DFT results

According to r²SCAN+rVV10, the (010) surface of RuBiSb (P21/c) (6.8 Å film) (remark: doubtful: it includes the strain energy of another functional's geometry) has a specific surface energy of 1.20 J/m2. At the HSE level, monoclinic Ag2Zn3Ga2 (C2/m, No. 12) shows an electronic density of states near the Fermi level (within about 0.2 eV) of 0.250 states/eV per atom. According to HSE, the rhombohedral AlBiS2(11-20) surface (R-3m, No. 166) (7.0 Å film) has an ionization potential of 4.85 eV. At the PET-OMat-S (machine-learned potential) level, neutral Va_{Yb} in tetragonal YbPd2Si2 (I4/mmm, No. 139) (25-atom cell, from the pure elements) shows an E_f of 3.76 eV. According to PET-OMAD-S (machine-learned potential), In_{Zn} in orthorhombic CdZnSeTe (Pmn21, No. 31) (1 in 8) has a substitution energy E_sub of 0.51 eV. At the MS0 level, orthorhombic GeSi5 (Pmn21, No. 31) (remark: doubtful: it includes the strain energy of another functional's geometry) shows a ΔE_f of 0.01 eV atom⁻¹. According to GGA-PBEsol, neutral Va_{Tl} (site 2 of 2) in orthorhombic FrTl3I4 (Cmmm, No. 65) (32-atom cell, from the pure elements) has an E_f of 1.62 eV. At the r²SCAN+D4 level, the (10-10) surface of CsMgI3 (P63/mmc) (7.0 Å film) shows a CBM depth below vacuum of 1.36 eV. At the r²SCAN level, the alpha-CuAlBr4(101) surface (P-42c, No. 112) (10.0 Å film) shows a CBM depth below vacuum of 2.84 eV. At the r²SCAN level, orthorhombic RuPtCuAl (Pmmm, No. 47) (remark: doubtful: the cell and its end members may not have kept one structure) shows a mixing energy relative to Pt2CuAl and Ru2CuAl in the P4/mmm structure of 18.68 meV/atom. At the r²SCAN level, neutral Va_{Ni} in tetragonal YNiSi (I41md, No. 109) (30-atom cell, from the pure elements) shows an E_f of 1.64 eV. At the MVS level, the monoclinic RhAgTe4(100) surface (P2/m, No. 10) (20.5 Å film) (remark: doubtful) shows an electron work function of 5.36 eV. At the TPSS level, tetragonal RbKCaH4 (I4mm, No. 107) shows a theoretical smallest direct gap of 3.789 eV. At the HSE level, the orthorhombic WVO4(100) surface (Pmn21, No. 31) (7.0 Å film) (remark: doubtful) shows a CBM depth below vacuum of 3.99 eV. At the r²SCAN level, cubic Hf2CuGa (Fm-3m, No. 225) shows an average volume per atom of 17.3 Å^3/atom. According to LDA+SOC, orthorhombic SnZnTe2 (Pmmn, No. 59) (remark: doubtful) has an electronic density of states near the Fermi level (within about 0.4 eV) of 0.151 states/eV per atom. According to PBEsol+DMFT, rhombohedral MgNi2AsO6 (R3, No. 146) has a maximum long-time d-shell magnetic moment in the paramagnetic phase of 1.690 μ_B and a largest instantaneous d-shell magnetic moment of 1.820 μ_B. At the HSE level, trigonal SrSnTeO6 (P312, No. 149) shows a ΔE_f of -1.81 eV atom⁻¹. At the HSE level, a neutral Ta vacancy in YTaGe (I4/mmm) (30-atom cell) shows an electronic density of states near the Fermi level (within about 0.4 eV) of 0.678 states/eV per atom. At the SCAN+rVV10 level, Mg2NF (Fd-3m) shows a ΔE_f of -2.00 eV atom⁻¹. At the r²SCAN+SOC level, the rhombohedral ScRh4Ga3(10-10) surface (R-3m, No. 166) (6.2 Å film) (remark: doubtful: it includes the strain energy of another functional's geometry) shows a specific surface energy of 1.88 J/m2. According to GGA-PBEsol, orthorhombic Sc2ZrNiCu2Ga3 (Amm2, No. 38) has an average volume per atom of 15.6 Å^3/atom. At the vdW-DF-cx level, the monoclinic Cd3Se2Te(010) surface (Cc, No. 9) (3.8 Å film) (remark: doubtful: it includes the strain energy of another functional's geometry) shows a specific surface energy of 0.33 J/m2. At the PBEsol+DMFT level, neutral Pd_{Mn} in L12 MnPd3 (32-atom cell) shows a maximum long-time d-shell magnetic moment in the paramagnetic phase of 4.130 μ_B and a largest instantaneous d-shell magnetic moment of 4.206 μ_B. According to GGA-PBEsol, triclinic AgInTe4 (P-1, No. 2) has an average volume per atom of 27.7 Å^3/atom. At the r²SCAN level, monoclinic Cd4HgSeTe4 (Cm, No. 8) shows an effective mass of electrons of 0.07 m0. At the TPSS level, Zr_{Ta} in rhombohedral AgTaO3 (R-3c, No. 167) (1 in 8) (remark: doubtful: the moment doesn't fit the electron count, so bands are partly filled on this k-mesh) shows a net μ_spin per cell of 0.520 μ_B and a largest on-site spin moment of 0.033 μ_B. According to r²SCAN, the monoclinic AgBi2S3F(010) surface (P21/m, No. 11) (7.9 Å film) has a CBM depth below vacuum of 3.99 eV. At the SCAN+rVV10 level, the tetragonal HfTiB4(100) surface (I-4m2, No. 119) (8.0 Å film) shows an electron work function of 4.72 eV. At the BLYP level, the orthorhombic WRhPt(010) surface (Imm2, No. 44) (9.7 Å film) shows an electron work function of 4.21 eV. At the rev-vdW-DF2 level, neutral Y_{i} in rhombohedral LaYPS (R3m, No. 160) (52-atom cell, from the pure elements) (remark: doubtful: it includes the strain energy of another functional's geometry) shows an E_f of 4.30 eV. According to HSE, rhombohedral SrMg2Zn2In2 (R-3m, No. 166) has an electronic density of states near the Fermi level (within about 0.2 eV) of 0.244 states/eV per atom.